SrBe₂N₂ (I4/mcm, #140), Li substitutional on Sr, in the growth that favours it most | r²SCAN with HSE06 band edges (remark: further charges may be stable) | defect formation enthalpy with the Fermi energy at midgap 1.84 eV
chalcopyrite MgSnAs₂, Sn vacancy, in the growth that favours it most | r²SCAN+rVV10 with HSE06 band edges (remark: further charges may be stable) | defect formation enthalpy with the Fermi energy at midgap 2.07 eV
Ba₃Sr₃Sb₂N₂ (P6₃/mmc, #194), Ba vacancy, in the growth that favours it most | r²SCAN+rVV10 with HSE06 band edges | defect formation enthalpy with the Fermi energy at midgap 1.31 eV
Sr₂YAg₅S₆ (C2/m, #12), Nd substitutional on Y, in the growth that favours it most | r²SCAN with HSE06 band edges | defect formation enthalpy with the Fermi energy at midgap -0.08 eV
La₄Si₂O₇S₃ (I4₁/amd, #141), Mg substitutional on La, site 16h at 0 0.01 0.34, in the growth that favours it most | r²SCAN with HSE06 band edges (remark: further charges may be stable) | defect formation enthalpy with the Fermi energy at midgap 0.89 eV
cubic zirconium oxide sulfide, N substitutional on O, in the growth that favours it most | r²SCAN with HSE06 band edges | defect formation enthalpy with the Fermi energy at midgap 0.85 eV
ordered Ga₀.₅Al₁.₅O₃ (P-1, #2), Si substitutional on Al, site 2i at 0.2 0.7 0.18, in the growth that favours it most | r²SCAN with HSE06 band edges (remark: further charges may be stable) | defect formation enthalpy with the Fermi energy at midgap -0.12 eV
scheelite-type YVO4 (I41/a), V vacancy, in the growth that favours it most | r²SCAN with HSE06 band edges (remark: further charges may be stable) | defect formation enthalpy with the Fermi energy at midgap 5.99 eV
WO₃ (tungstia) (P-42₁m, #113), interstitial Li, in the growth that favours it most | r²SCAN with HSE06 band edges (remark: The perfect crystal gains by a distortion that a defect or a carrier set off in another calculation, so it is probably unstable at 0 K, and these numbers are for the undistorted form) | defect formation enthalpy with the Fermi energy at midgap -1.06 eV
AgScP₂S₆ (P-31c, #163), P vacancy, in the growth that favours it most | r²SCAN+rVV10 with HSE06 band edges | defect formation enthalpy with the Fermi energy at midgap 2.12 eV
CdI2-type zirconium(IV) selenide, Hf substitutional on Zr, in the growth that favours it most | r²SCAN+rVV10 with HSE06 band edges | defect formation enthalpy with the Fermi energy at midgap -0.01 eV
BiO(IO₃) (bismuthyl iodate) (Pca2₁, #29), interstitial Li, in equilibrium with the phases into which the crystal would decompose | r²SCAN+rVV10 with HSE06 band edges (remark: further charges may be stable) | defect formation enthalpy with the Fermi energy at midgap 1.45 eV